Computed values

Ga3Al4PAs6 (space group Cm, no. 8)
functional: r2SCAN+D4
calculated widest gap near the Fermi level: 1.764 eV
calculated gap between filled and empty levels: 1.764 eV

PdPtSn2S8 (space group P-1, no. 2)
functional: LDA
bulk modulus: 62 GPa

ScPtAgZn, (110) thin film, thickness ≈ 9 Å, Au substituted for the outermost Ag
functional: BEEF-vdW
calculated band gap: 0.00 eV

MgSiO3 post-perovskite (space group Cmcm)
functional: r2SCAN+rVV10
formation energy: -2.90 eV per atom
lab value: MgSiO3 (enstatite, Pbca): formation enthalpy = -1550 kJ/mol (298 K)

MgMn6P4 (space group P-6m2, no. 187), neutral Mg-on-P antisite defect (6-fold site), 33-atom supercell, elemental reference states
functional: PBEsol
formation energy: 4.15 eV

Ta4AuC3 (space group P63/mmc, no. 194)
functional: WC
density of states within about 0.4 eV of the Fermi level: 0.391 states/eV per atom

CoNi4Cu5 (space group C2/m, no. 12), (100) facet, thickness t = 18.6 Å
functional: PBEsol
surface energy: 2.30 J/m²

Mo4W5Ir3Pt3Al9 (space group P1, no. 1)
functional: PET-OMAD-S (machine-learned potential)
volume: 14.8 Å³ per atom